Crystal & Space group & Functional & Result \\
\hline
Rb4K3O2I3 & Immm & r²SCAN+rVV10 & nearest neighbours (K–O) 2.64 Å; nearest neighbours (Rb–O) 2.68 Å; nearest neighbours (Rb–I) 3.71 Å \\
C7H9FO3 & P212121, orthorhombic & r²SCAN+rVV10 & nearest neighbours (H–O) 0.99 Å; nearest neighbours (C–H) 1.08 Å; nearest neighbours (C–O) 1.23 Å; nearest neighbours (C–C) 1.35 Å; nearest neighbours (C–F) 1.39 Å \\
NiPu2S5Zr & Cmc21, orthorhombic & r2SCAN meta-GGA & nearest neighbours (Ni–S) 2.20 Å; nearest neighbours (Zr–S) 2.50 Å; nearest neighbours (Pu–S) 2.77 Å \\
Ga2Pd5Y & Immm, orthorhombic & r2SCAN meta-GGA & nearest neighbours (Pd–Ga) 2.41 Å; nearest neighbours (Y–Pd) 3.17 Å \\
ErO8P2Rb3 & P-3m1, trigonal & r2SCAN meta-GGA & nearest neighbours (P–O) 1.51 Å; nearest neighbours (Er–O) 2.22 Å; nearest neighbours (Rb–O) 2.72 Å \\
I8Li2Mn3 & R-3m, rhombohedral & r²SCAN+U+rVV10 & nearest neighbours (Li–I) 2.90 Å; nearest neighbours (Mn–I) 2.91 Å \\
PbS3O10 & Pbcn & r2SCAN meta-GGA & nearest neighbours (S–O) 1.43 Å; nearest neighbours (Pb–O) 2.52 Å \\
Pt2AgZn3 & P4/mmm & r2SCAN meta-GGA & nearest neighbours (Pt–Zn) 2.64 Å; nearest neighbours (Ag–Zn) 2.81 Å \\
AlCa3Pt3 & Cmcm, orthorhombic & r2SCAN meta-GGA & nearest neighbours (Pt–Al) 2.52 Å; nearest neighbours (Pt–Pt) 2.69 Å; nearest neighbours (Ca–Pt) 2.98 Å \\
InRu6Y12 & Im-3, cubic & r2SCAN meta-GGA & nearest neighbours (Ru–Ru) 2.41 Å; nearest neighbours (Y–Ru) 2.70 Å; nearest neighbours (Y–In) 3.51 Å \\
CsI6RbTc & P312, trigonal & r²SCAN+rVV10 & nearest neighbours (Tc–I) 2.74 Å; nearest neighbours (Rb–I) 3.59 Å; nearest neighbours (Cs–I) 3.79 Å \\
Mn4O24P7 & P-1, triclinic & r²SCAN+U & nearest neighbours (P–O) 1.47 Å; nearest neighbours (Mn–O) 1.83 Å \\
CoCr2Ni & Pmmm, orthorhombic & r2SCAN meta-GGA & nearest neighbours (Cr–Cr) 2.47 Å; nearest neighbours (Co–Co) 2.50 Å; nearest neighbours (Ni–Ni) 2.50 Å \\
Hf5PdRh4 & P4/mmm, tetragonal & r2SCAN meta-GGA & nearest neighbours (Hf–Rh) 2.79 Å; nearest neighbours (Hf–Pd) 2.87 Å \\
Au2GaY & P63/mmc, hexagonal & r2SCAN meta-GGA & nearest neighbours (Au–Ga) 2.73 Å; nearest neighbours (Y–Au) 3.00 Å \\
CoGa4RhSc2 & Amm2, orthorhombic & r2SCAN meta-GGA & nearest neighbours (Co–Ga) 2.43 Å; nearest neighbours (Rh–Ga) 2.52 Å; nearest neighbours (Sc–Co) 2.68 Å; nearest neighbours (Sc–Rh) 2.69 Å \\
I2PRa3 & C2/m, monoclinic & r²SCAN+rVV10 & nearest neighbours (Ra–P) 3.27 Å; nearest neighbours (Ra–I) 3.54 Å \\
FeB & Cmcm & r2SCAN meta-GGA & nearest neighbours (B–B) 1.78 Å; nearest neighbours (Fe–B) 2.15 Å \\
Ca2IrNiSn4 & Amm2, orthorhombic & r2SCAN meta-GGA & nearest neighbours (Ni–Sn) 2.66 Å; nearest neighbours (Ir–Sn) 2.73 Å; nearest neighbours (Ca–Ni) 3.01 Å; nearest neighbours (Ca–Ir) 3.03 Å \\
S8V7 & C2, monoclinic & r2SCAN meta-GGA & nearest neighbours (V–S) 2.44 Å \\
BH2Li & Cm, monoclinic & r2SCAN meta-GGA & nearest neighbours (B–H) 1.25 Å; nearest neighbours (Li–H) 1.86 Å \\
AgBaCa & Pmm2, orthorhombic & r2SCAN meta-GGA & nearest neighbours (Ag–Ag) 2.94 Å; nearest neighbours (Ca–Ag) 3.09 Å; nearest neighbours (Ba–Ag) 3.45 Å \\
Al4Ca2SnZn3 & P-4m2, tetragonal & r2SCAN meta-GGA & nearest neighbours (Zn–Al) 2.47 Å; nearest neighbours (Al–Sn) 2.72 Å; nearest neighbours (Ca–Zn) 3.21 Å \\
Al3Y3Zn & C2/m, monoclinic & r2SCAN meta-GGA & nearest neighbours (Zn–Al) 2.57 Å; nearest neighbours (Al–Al) 2.61 Å; nearest neighbours (Y–Al) 3.07 Å \\